{"compound": "SrAgPb", "space_group": "P-62m", "method": "r²SCAN", "elastic modulus C33 [GPa]": 57.60, "elastic modulus C44 [GPa]": 22.84, "Hill-averaged Poisson ratio": 0.290, "vL (polycrystal) [km s⁻¹]": 2.953, "polycrystalline transverse sound velocity [km s⁻¹]": 1.607, "Debye temperature (elastic) [K]": 175.2}
{"compound": "Ba2CdS3", "space_group": "P-3m1", "method": "GGA-PBEsol", "elastic modulus C33 [GPa]": 76.76, "elastic modulus C44 [GPa]": 27.20, "Hill-averaged Poisson ratio": 0.363, "vL (polycrystal) [km s⁻¹]": 3.937, "polycrystalline transverse sound velocity [km s⁻¹]": 1.827, "Debye temperature (elastic) [K]": 204.1}
{"compound": "rhombohedral Zr4C3P", "space_group": "R-3m, rhombohedral", "method": "GGA-PBEsol", "elastic modulus C33 [GPa]": 369.3, "elastic modulus C44 [GPa]": 168.5, "Hill-averaged Poisson ratio": 0.214, "vL (polycrystal) [km s⁻¹]": 7.903, "polycrystalline transverse sound velocity [km s⁻¹]": 4.768, "Debye temperature (elastic) [K]": 651.7}
{"compound": "Ca4RhAg3", "space_group": "R-3m", "method": "r²SCAN", "elastic modulus C33 [GPa]": 80.75, "elastic modulus C44 [GPa]": 20.03, "Hill-averaged Poisson ratio": 0.307, "vL (polycrystal) [km s⁻¹]": 3.819, "polycrystalline transverse sound velocity [km s⁻¹]": 2.017, "Debye temperature (elastic) [K]": 234.2}
{"compound": "tetragonal TaNiGa2", "space_group": "P4/mmm, tetragonal", "method": "r²SCAN", "elastic modulus C33 [GPa]": 270.6, "elastic modulus C44 [GPa]": 99.67, "Hill-averaged Poisson ratio": 0.297, "vL (polycrystal) [km s⁻¹]": 5.056, "polycrystalline transverse sound velocity [km s⁻¹]": 2.717, "Debye temperature (elastic) [K]": 373.0}
{"compound": "Cs2MnCl4", "space_group": "I4/mmm", "method": "GGA-PBEsol", "remark": "not the ground state", "elastic modulus C33 [GPa]": 37.60, "elastic modulus C44 [GPa]": 4.83, "largest single-site spin moment (m_max) [μ_B]": 4.451, "Hill-averaged Poisson ratio": 0.314, "vL (polycrystal) [km s⁻¹]": 3.023, "polycrystalline transverse sound velocity [km s⁻¹]": 1.574, "experimental value": "ordered moment 4.9 μB (α (low-temperature, K2NiF4 type), for Mn, 4.2 K, neutron diffraction)"}
{"compound": "trigonal Sn2S3Te", "space_group": "P3m1, trigonal", "method": "r2SCAN+D3(BJ)", "elastic modulus C33 [GPa]": 28.23, "elastic modulus C44 [GPa]": 7.91, "Hill-averaged Poisson ratio": 0.292}
{"compound": "tetragonal Cs3SO4F", "space_group": "I4/mcm, tetragonal", "method": "r²SCAN", "elastic modulus C33 [GPa]": 51.01, "elastic modulus C44 [GPa]": 15.01, "Hill-averaged Poisson ratio": 0.292, "vL (polycrystal) [km s⁻¹]": 3.226, "polycrystalline transverse sound velocity [km s⁻¹]": 1.748, "Debye temperature (elastic) [K]": 209.6}
{"compound": "trigonal MgSb2O6 (magnesium antimonate)", "space_group": "P-31m, trigonal", "method": "r²SCAN", "elastic modulus C33 [GPa]": 154.3, "elastic modulus C44 [GPa]": 58.20, "Hill-averaged Poisson ratio": 0.270, "vL (polycrystal) [km s⁻¹]": 6.279, "polycrystalline transverse sound velocity [km s⁻¹]": 3.525, "Debye temperature (elastic) [K]": 515.4}
{"compound": "Ba2Pd6SiAs", "space_group": "R-3m", "method": "GGA-PBEsol", "elastic modulus C33 [GPa]": 137.3, "elastic modulus C44 [GPa]": 21.96, "Hill-averaged Poisson ratio": 0.375, "vL (polycrystal) [km s⁻¹]": 4.101, "polycrystalline transverse sound velocity [km s⁻¹]": 1.834, "Debye temperature (elastic) [K]": 224.2}
{"compound": "tetragonal SrWNiAs2", "space_group": "I-4m2, tetragonal", "method": "r²SCAN", "elastic modulus C33 [GPa]": 99.18, "elastic modulus C44 [GPa]": 16.66, "Hill-averaged Poisson ratio": 0.361, "vL (polycrystal) [km s⁻¹]": 3.784, "polycrystalline transverse sound velocity [km s⁻¹]": 1.765, "Debye temperature (elastic) [K]": 217.4}
{"compound": "trigonal Pt2Tl3", "space_group": "P-3m1, trigonal", "method": "AM05", "elastic modulus C33 [GPa]": 182.5, "elastic modulus C44 [GPa]": 31.48, "Hill-averaged Poisson ratio": 0.376, "vL (polycrystal) [km s⁻¹]": 2.937, "polycrystalline transverse sound velocity [km s⁻¹]": 1.308, "Debye temperature (elastic) [K]": 157.1}
{"compound": "rhombohedral Ba4HgPb2", "space_group": "R-3m, rhombohedral", "method": "r²SCAN", "elastic modulus C33 [GPa]": 40.64, "elastic modulus C44 [GPa]": 14.60, "Hill-averaged Poisson ratio": 0.245, "vL (polycrystal) [km s⁻¹]": 2.571, "polycrystalline transverse sound velocity [km s⁻¹]": 1.495, "Debye temperature (elastic) [K]": 140.3}
{"compound": "tetragonal SrAu4Bi4", "space_group": "I4/m, tetragonal", "method": "r²SCAN", "elastic modulus C33 [GPa]": 93.28, "elastic modulus C44 [GPa]": 7.65, "Hill-averaged Poisson ratio": 0.391, "vL (polycrystal) [km s⁻¹]": 2.301, "polycrystalline transverse sound velocity [km s⁻¹]": 0.974, "Debye temperature (elastic) [K]": 108.5}
{"compound": "tetragonal Mg3HfAu4", "space_group": "P4/mmm, tetragonal", "method": "GGA-PBEsol", "elastic modulus C33 [GPa]": 128.7, "elastic modulus C44 [GPa]": 61.83, "Hill-averaged Poisson ratio": 0.384}
{"compound": "tetragonal SrAg2S2", "space_group": "I4/mmm, tetragonal", "method": "PBEsol+D3", "elastic modulus C33 [GPa]": 142.3, "elastic modulus C44 [GPa]": 15.47, "Hill-averaged Poisson ratio": 0.340, "vL (polycrystal) [km s⁻¹]": 4.377, "polycrystalline transverse sound velocity [km s⁻¹]": 2.156, "Debye temperature (elastic) [K]": 265.8}
{"compound": "Mg2Cu2BiSb", "space_group": "P-4m2", "method": "HSE06", "elastic modulus C33 [GPa]": 96.39, "elastic modulus C44 [GPa]": 44.27, "Hill-averaged Poisson ratio": 0.273, "vL (polycrystal) [km s⁻¹]": 4.062, "polycrystalline transverse sound velocity [km s⁻¹]": 2.270, "Debye temperature (elastic) [K]": 273.7}
{"compound": "MgLiP", "space_group": "P4/nmm", "method": "GGA-PBEsol", "elastic modulus C33 [GPa]": 114.8, "elastic modulus C44 [GPa]": 58.71, "Hill-averaged Poisson ratio": 0.187, "vL (polycrystal) [km s⁻¹]": 7.507, "polycrystalline transverse sound velocity [km s⁻¹]": 4.658, "Debye temperature (elastic) [K]": 610.8}
{"compound": "tetragonal Ru4ZnGa5", "space_group": "P4/mmm, tetragonal", "method": "GGA-PBEsol", "elastic modulus C33 [GPa]": 292.3, "elastic modulus C44 [GPa]": 75.72, "Hill-averaged Poisson ratio": 0.316, "vL (polycrystal) [km s⁻¹]": 5.380, "polycrystalline transverse sound velocity [km s⁻¹]": 2.788, "Debye temperature (elastic) [K]": 389.1}
{"compound": "BaAg2Sn3", "space_group": "P6/mmm", "method": "GGA-PBEsol", "elastic modulus C33 [GPa]": 112.1, "elastic modulus C44 [GPa]": 12.31, "Hill-averaged Poisson ratio": 0.374, "vL (polycrystal) [km s⁻¹]": 3.169, "polycrystalline transverse sound velocity [km s⁻¹]": 1.422, "Debye temperature (elastic) [K]": 160.9}
{"compound": "tetragonal CSi3", "space_group": "P-4m2, tetragonal", "method": "r²SCAN", "elastic modulus C33 [GPa]": 262.3, "elastic modulus C44 [GPa]": 127.4, "Hill-averaged Poisson ratio": 0.205, "Vickers hardness predicted by an empirical model [GPa]": 14.66, "vL (polycrystal) [km s⁻¹]": 9.811, "polycrystalline transverse sound velocity [km s⁻¹]": 5.973}
{"compound": "tetragonal W3Ru4Ti", "space_group": "I4/mmm, tetragonal", "method": "HISS", "elastic modulus C33 [GPa]": 514.6, "elastic modulus C44 [GPa]": 125.4, "Hill-averaged Poisson ratio": 0.305, "vL (polycrystal) [km s⁻¹]": 6.003, "polycrystalline transverse sound velocity [km s⁻¹]": 3.181, "Debye temperature (elastic) [K]": 433.8}
{"compound": "hexagonal SbSeCl", "space_group": "P63mc, hexagonal", "method": "rev-vdW-DF2", "elastic modulus C33 [GPa]": 27.66, "elastic modulus C44 [GPa]": 10.73, "Hill-averaged Poisson ratio": 0.267}
{"compound": "Pt3Te2", "space_group": "R32", "method": "GGA-PBEsol", "elastic modulus C33 [GPa]": 189.6, "elastic modulus C44 [GPa]": 31.92, "Hill-averaged Poisson ratio": 0.358, "vL (polycrystal) [km s⁻¹]": 3.611, "polycrystalline transverse sound velocity [km s⁻¹]": 1.699, "Debye temperature (elastic) [K]": 207.1}